[GGA-PBEsol] RbAsH4 [C2, monoclinic]: E_form = 0.02 eV atom⁻¹
[r²SCAN] Hf2VIn [P4/mmm, tetragonal]: E_form = -0.12 eV atom⁻¹